Calculated properties

[PBEsol] NbSiC2 (space group R3m): density of states within about 0.2 eV of the Fermi level = 0.465 states/eV per atom, mean Fermi velocity = 3.423 10⁵ m/s
[vdW-DF2] Ba2RuNbO6 (space group P4/mmm): density of states within about 0.2 eV of the Fermi level = 0.290 states/eV per atom, spin polarisation near the Fermi level = -44.24 %, largest spin moment on one atom = 0.810 μB
[PBEsol] ordered Ta0.5Nb0.5Ru (space group P4/mmm): density of states within about 0.2 eV of the Fermi level = 0.877 states/eV per atom, mean Fermi velocity = 3.953 10⁵ m/s, shear modulus (Hill average) = 87.31 GPa, Young's modulus (Hill average) = 235.0 GPa, elastic constant C11 = 417.6 GPa, elastic constant C12 = 152.6 GPa
[WC] ZrCu3O4 (space group P2/m), P = 1.5 GPa: density of states within about 0.2 eV of the Fermi level = 0.448 states/eV per atom, spin polarisation near the Fermi level = -54.80 %, largest spin moment on one atom = 0.455 μB
[PBEsol] Ge-IV, under biaxial strain of -3% in the (111) plane, other dimensions fixed: density of states within about 0.2 eV of the Fermi level = 0.207 states/eV per atom, energy relative to the unstrained cell = 20.48 meV/atom, mean in-plane stress, positive in tension = -5.513 GPa
[LAK] PtCu2Al (space group R-3m): density of states within about 0.2 eV of the Fermi level = 0.378 states/eV per atom, mean Fermi velocity = 6.561 10⁵ m/s
[vdW-DF2] 1T-PdTe2: density of states within about 0.2 eV of the Fermi level = 0.594 states/eV per atom, mean Fermi velocity = 5.385 10⁵ m/s
[PBEsol] HgZnAl6 (space group P4/mmm), +2.4% biaxial strain in the (110) plane: density of states within about 0.2 eV of the Fermi level = 0.375 states/eV per atom, mean in-plane stress, positive in tension = 1.501 GPa
[SCAN] ZrHg3 (space group Pm-3m): density of states within about 0.2 eV of the Fermi level = 0.802 states/eV per atom
[PBEsol] ordered Zr0.5Ti0.5N (space group P4/mmm), under biaxial strain of -0.5% in the (110) plane: density of states within about 0.2 eV of the Fermi level = 0.398 states/eV per atom, mean Fermi velocity = 7.597 10⁵ m/s, energy relative to the unstrained cell = 1.222 meV/atom, mean in-plane stress, positive in tension = -3.502 GPa
[r²SCAN] AgSbO3 (space group Pm-3m) (remark: doubtful): density of states within about 0.2 eV of the Fermi level = 0.076 states/eV per atom
[BLYP] TaNbCN (space group P4/mmm): density of states within about 0.2 eV of the Fermi level = 0.443 states/eV per atom, mean Fermi velocity = 7.659 10⁵ m/s